Cd3PbS2Se2 (space group C2)
functional: PBEsol
remark: without LO-TO splitting
top optical phonon: 284 cm-1

LiRuO3 (space group P21/m)
functional: PBEsol
remark: without LO-TO splitting
top optical phonon: 797 cm-1

L12 FeNi3, -3% uniaxial strain along [110], other dimensions held
functional: SevenNet-0 (machine-learned potential)
remark: without LO-TO splitting
top optical phonon: 313 cm-1

Mg5Y (space group Cmmm), +3.6% shear strain between [001] and [100]
functional: LDA
remark: without LO-TO splitting
top optical phonon: 250 cm-1